Calculated properties

compound; symmetry; functional; remark; result
ordered Hf0.25Zr0.75O2; P-1, no. 2; r2SCAN; -; "energy above the ground-state hull 0.0 meV per atom; cohesion energy 7.60 eV/atom; D_calc 6.84 g/cc; spin-orbit-corrected formation energy per atom -3.756 eV/atom"
ZrAsO4; Cm, no. 8; r2SCAN; signs depend on the cell's orientation; "d11 -1.0 pC/N; d12 0.9 pC/N; d13 1.2 pC/N; d15 -5.7 pC/N; d24 0.3 pC/N; d26 0.6 pC/N"
K2PdAs2; Cmcm; r2SCAN and r2SCAN+rVV10; -; static relative permittivity 11.5
NiSnO3; R-3; r2SCAN+U; -; volume per atom 11.2 Å^3/atom
Eu2PdH4; Pnma; r2SCAN; without LO-TO splitting; highest phonon wavenumber at q = 0 (without LO–TO splitting) 1471 cm-1
AgGaAl4S8; P-42m, no. 111; r2SCAN; -; averaged LO-phonon energy E_LO 45 meV
SrAgAs; P63/mmc, no. 194; r2SCAN + SOC; The undoped crystal's own electrons and holes change the coefficient by 10 μV/K or more up to 10¹⁸ per cm³ at 300 K, up to 10¹⁹ at 600 K and up to 10¹⁹ at 900 K, and the second set's often at heavier doping and lower temperature too. Those values, of which some even have their sign reversed, hang on the gap, and on giving electrons and holes the same relaxation time. r2SCAN usually makes a gap too narrow. HSE06 gives these bands a gap of 0.32 eV; "intrinsic conductivity normalised by the relaxation time τ at 300 K 0.18 ×10¹⁸ per Ω m s; intrinsic conductivity normalised by the relaxation time τ at 600 K 0.79 ×10¹⁸ per Ω m s; intrinsic conductivity normalised by the relaxation time τ at 900 K 1.7 ×10¹⁸ per Ω m s"
Fe3(BO3)2; Pnnm, no. 58; r2SCAN+U; -; "u_rms(O) along a at 298 K 0.074 Å; √⟨u_b²⟩ of O at 298 K 0.088 Å; rms thermal displacement of O atoms parallel to c at 298 K 0.079 Å"